Calculated properties

the gas-phase reaction MoOF → MoO + F by a collision-limit estimate on ωB97M-V//PBE0-D3(BJ) with Lindemann falloff (remark: not checked against measurements) -> log10 of an upper bound on the rate constant in s⁻¹ (300 °C, in 100 Pa of N2) -43.3
gas-phase reaction AlH2(EtCp) → AlH2 + EtCp by a collision-limit estimate on CCSD(T)//PBE0-D3(BJ) with Lindemann falloff (remark: not checked against measurements) -> log10 of an upper bound on the rate constant in s⁻¹ (300 °C, in 100 Pa of N2) -11.5
gas-phase reaction Ni(acac)2 → Ni(acac) + acac, acac: acetylacetonate by a collision-limit estimate on PBE0-D3(BJ) with Lindemann falloff (remark: not checked against measurements; a ground state's spin is unsure) -> log10 of an upper bound on the rate constant in s⁻¹ (300 °C, in 100 Pa of N2) -11.0
gas-phase reaction NbI3 → NbI2 + I by a collision-limit estimate on ωB97M-V//PBE0-D3(BJ) with Lindemann falloff (remark: not checked against measurements) -> log10 of an upper bound on the rate constant in s⁻¹ (300 °C, in 100 Pa of N2) -11.3
gas-phase reaction Al(dmap)Cl2 → AlCl2 + dmap, dmap: 1-dimethylamino-2-propoxide by a collision-limit estimate on r²SCAN-D4//PBE0-D3(BJ) with Lindemann falloff (remark: not checked against measurements) -> log10 of an upper bound on the rate constant in s⁻¹ (300 °C, in 100 Pa of N2) -29.2
gas-phase reaction WF5 → WF4 + F by a collision-limit estimate on ωB97M-V//PBE0-D3(BJ) with Lindemann falloff (remark: not checked against measurements) -> log10 of an upper bound on the rate constant in s⁻¹ (300 °C, in 100 Pa of N2) -24.3
gas-phase reaction Al(C2H5)2(dmap) → Al(C2H5)(dmap) + C2H5, dmap: 1-dimethylamino-2-propoxide by a collision-limit estimate on CCSD(T)//PBE0-D3(BJ) with Lindemann falloff (remark: not checked against measurements) -> log10 of an upper bound on the rate constant in s⁻¹ (300 °C, in 100 Pa of N2) -10.5
the gas-phase reaction HF → F + H by a collision-limit estimate on PBE0-D3(BJ) with Lindemann falloff (remark: not checked against measurements) -> log10 of an upper bound on the rate constant in s⁻¹ (300 °C, in 100 Pa of N2) -42.8
gas-phase reaction WOCl3 → WCl3 + O by a collision-limit estimate on r²SCAN-D4//PBE0-D3(BJ) with Lindemann falloff (remark: not checked against measurements) -> log10 of an upper bound on the rate constant in s⁻¹ (300 °C, in 100 Pa of N2) -46.1
the gas-phase reaction Al(N(CH3)2)2Br → Al(N(CH3)2)(CH3N)Br + CH3 by a collision-limit estimate on r²SCAN-D4//PBE0-D3(BJ) with Lindemann falloff (remark: not checked against measurements) -> log10 of an upper bound on the rate constant in s⁻¹ (300 °C, in 100 Pa of N2) -9.7
the gas-phase reaction Al(Me-amd)(C2H5)2 → Al(Me-amd)(C2H5)(CH2) + CH3, Me-amd: N,N'-dimethylacetamidinate by a collision-limit estimate on ωB97M(2)//PBE0-D3(BJ) with Lindemann falloff (remark: not checked against measurements) -> log10 of an upper bound on the rate constant in s⁻¹ (300 °C, in 100 Pa of N2) -12.8
the gas-phase reaction CH3CH(CH3)NCCHNC(CH3)CH3 → CH3C(CH3)NCHCN + CH3CHCH3 by a collision-limit estimate on ωB97M(2)//PBE0-D3(BJ) with Lindemann falloff (remark: not checked against measurements) -> log10 of an upper bound on the rate constant in s⁻¹ (300 °C, in 100 Pa of N2) 3.2